Computed values

compound & symmetry & case & method & remark & result \\
\hline
MgSc4PtCu2 & R-3m & (10-10) surface, 6.7 Å film & r2SCAN meta-GGA & - & density of states within about 0.2 eV of the Fermi energy 0.824 states/eV per atom \\
hexagonal Pt2Pd7 & P-62m, #189 & (10-10) face, 13.1 Å film & DFT (PBEsol) & - & E_vac − E_F 5.53 eV \\
tetragonal Mg2CdZn2Te5 & I-4m2, #119 & (1 0 0) face, 8.9 Å film & DFT-LDA & - & VBM depth below vacuum 5.60 eV \\
trigonal Pt4S3Te5 & P3m1, #156 & neutral S vacancy (site 1 of 3), 36-atom cell & HSE06+D3(BJ) & - & density of states within about 0.4 eV of the Fermi energy 0.300 states/eV per atom \\
rhombohedral SrLaBiZrO6 & R3, #146 & - & r2SCAN meta-GGA & doubtful: two programs disagree under PBEsol & electron band mass 0.96 mₑ \\
orthorhombic La2GaAl5 & Amm2, #38 & (0 1 0) face, 6.6 Å film & rev-vdW-DF2 & - & E_vac − E_F 3.55 eV \\
tetragonal TaNi & P4/nmm, #129 & (0 0 1) face, 5.8 Å film & TM & - & E_vac − E_F 4.59 eV \\
monoclinic Pt2AgSe4 & P2/m, #10 & Cl atom occupying a Se lattice site (next to 1 Ag and 3 Pt), 1 in 16 & optB88-vdW & doubtful: it includes the strain energy of another functional's geometry & energy of substitution 0.26 eV \\